formula & symmetry & case & method & remark & result \\
\hline
gas-phase electron-impact dissociative ionization e + LaCl$_2$(NiPr$_2$) → LaCl(NiPr$_2$)⁺ + Cl + 2e & - & - & PBE0-D3(BJ)//ωB97X-D3(BJ) & not checked against measurements & E$_{th}$ (thermochemical, 0 K) 10.16 eV \\
hydroxylated α-cristobalite SiO$_2$(101) (single silanols, 4.9 OH/nm²) & - & reaction O-H* + BCl3 + MeNH2 → O-BCl2* + MeNH2·HCl (first ligand exchange), 1.63 nm² supercell & HSE06-D3(BJ)//r2SCAN+rVV10 & not checked against measurements & E$_{coads}$ of both molecules prior to reaction, negative for binding -2.34 eV; reaction energy with reactants and products at infinite separation -1.24 eV; ΔE (separated reactants → adsorbed products, before desorption) -2.63 eV; gaseous product desorption energy 1.39 eV \\
aqueous cleavage of the Si-O bond of Si(C(CH3)3)(CH3)2-OSiH3 (a cluster model of a silylated oxide or low-k film) by water (helped by H3PO4) & - & 3 extra explicit H2O, [etchant] = 1 M, direct route, no adduct & ωB97M-V/C-PCM//B3LYP-D4 & this method missed its lab check; the change with temperature is unreliable & common logarithm of the transition-state theory (TST) rate per bond per second in 1 molar etchant at 80 °C -8.2; common logarithm of the transition-state theory (TST) rate per bond per second in 1 molar etchant at 160 °C -6.2 \\
gas-phase reaction Ru(dmpd)2 + C6H5OH → Ru(OC6H5)(dmpd) + Hdmpd & - & second reactant: a molecular model of a phenolic hydroxyl; surface modeled: an oxidised carbon mask, or a resist; Hdmpd: 2,4-dimethyl-1,3-pentadiene, dmpd: 2,4-dimethylpentadienyl & transition-state theory with Eckart tunneling on PBE0-D3(BJ)//ωB97X-D3(BJ) & not checked against measurements; part of the path wasn't followed, so the barrier may be higher & log10 of the bimolecular rate constant in cm³/(molecule·s) at 100 °C (high-pressure limit) -24.0; log10 of the bimolecular rate constant in cm³/(molecule·s) at 200 °C (high-pressure limit) -21.9; log10 of the bimolecular rate constant in cm³/(molecule·s) at 300 °C (high-pressure limit) -20.9; log10 of the bimolecular rate constant in cm³/(molecule·s) at 400 °C (high-pressure limit) -20.1 \\
ruthenium (Ru) & P6$_3$/mmc & (0001) cleavage through a layer of substitutional Zn on Ru sites, zinc sheet concentration 3.95/nm², equivalent to 1 in every 4 primitive planar cells, neutral supercell, split at an interlayer distance of 2.13 Å & r2SCAN+rVV10 on r2SCAN geometries & not checked against measurements; r2SCAN probably overstates the clean faces' magnetism & relaxed W$_{sep}$ (total for the two surfaces) 5.69 J/m^2 \\
elementary step AlHI$_2$* → AlI$_2$* + H* on the Al/Cu-terminated θ-CuAl$_2$(101) surface & - & - & rev-vdW-DF2 & this method puts whole depositions too far uphill & energy of reaction with all species adsorbed separately -0.09 eV \\
ferroelectric orthorhombic hafnium oxide & - & titanium dopant on a hafnium site complexed with a carbon dopant on an oxygen site (Ti$_{Hf}$–C$_{O}$), charge +1, spin 1/2, on the O site with 3 Hf at a mean 2.10 Å, about C1 symmetry, nucleus: C with 1 O at 1.41 Å, 1 Ti at 1.94 Å and 1 Hf at 2.28 Å, part of the defect and with the most spin & HSE & this charge is never the stable one; the electron may be partly the host's own & isotropic ¹³C hyperfine coupling constant 60.7 MHz; dipolar ¹³C hyperfine coupling constant T (A∥ = a$_{iso}$ + 2T) 55.4 MHz; integrated spin magnetization in the atom's Voronoi volume 0.631 electrons; s-projected spin magnetization within the atom's PAW sphere 0.019 electrons; atomic p spin population ρ$_p$ (PAW sphere) 0.311 electrons \\
monoclinic ZrO2 & P21/c & Ge on Zr's site next to N on O's site, charge +3, on the O site with 3 Zr at 2.05 to 2.16 Å, atom: Zr with 6 O at 2.03 to 2.25 Å and 1 N at 2.50 Å, 2.3 Å from the defect & PBEsol ΔSCF on r2SCAN geometries & such values missed their lab check, which had only other elements & ΔBE(Zr 3d) vs. defect-free bulk 0.53 eV \\
HCOOH* decomposition to COOH* and H* on the (111) face of rhodium carrying 1.9 acetylacetonate groups per square nanometer & - & 1.57 nm² cell, acac: acetylacetonate & r2SCAN+rVV10//rev-vdW-DF2 & not checked against measurements; the slab's lower magnetic state isn't used & energy of reaction with all species adsorbed separately -0.91 eV \\
amorphous In-Zn oxide (In:Zn = 2:1) & - & O atom (bonded to 1 In and 3 Zn; 2.84 Å from the defect) at interstitial H (charge -1; as a hydroxyl; nearest metals In at 2.4 Å, In at 2.7 Å, In at 2.7 Å, In at 2.8 Å and Zn at 2.8 Å) & r²SCAN & not checked against measurements; a learned potential made the glass; the structure isn't a minimum in HSE06; it may ionize in a larger cell; metals trap two of the electrons, and in HSE06 such forms are almost never as stable as charge +1; without the cell's charged background, about 0.2 eV higher per unit of positive charge; with the core hole its sign may differ & O 1s binding energy shift in the initial-state approximation, relative to the O mean in the pristine film 0.10 eV; initial-state ΔBE(O 1s) vs. the same atom without the defect -0.08 eV \\
B out-diffusion at Si-terminated ZrSi$_2$(021) & - & cell axes with c < a < b, B density 1.6 nm⁻², from the best site ≤ 2.58 Å beneath the surface to the best surface site & BEEF-vdW on rescaled rev-vdW-DF2 geometries & not checked against measurements; metastable, as a structure with a displaced host atom lies lower; the saddle leads to a state with a displaced host atom & overall energy barrier without zero-point correction 0.43 eV \\
2H-aluminum nitride & - & titanium dopant on an aluminum site complexed with a lithium dopant on an aluminum site (Ti$_{Al}$–Li$_{Al}$), charge -2, spin 1/2, about Cs symmetry, nucleus: Ti with 4 N at 1.86 to 2.16 Å, part of the defect and with the most spin & HSE & transition-metal guests' couplings missed their lab check; much of the isotropic part may be the PAW potential's error; the orbital term is left out, and may be large & smallest-magnitude principal value of the ⁴⁷Ti hyperfine tensor 26.4 MHz; intermediate-magnitude principal value of the ⁴⁷Ti hyperfine tensor 27.0 MHz; principal titanium-47 hyperfine parameter of greatest magnitude 74.3 MHz; a$_{iso}$^core(⁴⁷Ti) 54.9 MHz \\